Compound	Symmetry	Functional	Heat of formation [eV per atom]
AgH2I3	P-1	r2SCAN+rVV10	-0.06
Sc4O4S3	Amm2	DFT (r2SCAN)	-2.98
AgSn3Se6	R3	r2SCAN+rVV10	-0.31
BaSr2MgO	P4/mmm	r2SCAN+rVV10	-1.17
Ir2AgZn3	Cmmm	DFT (r2SCAN)	-0.19
SmPu2O6	P-3m1	DFT (r2SCAN)	-3.50
Cs3LaF7	Cm	DFT (r2SCAN)	-3.19
TaRh6Zn5	Cmmm	DFT (r2SCAN)	-0.58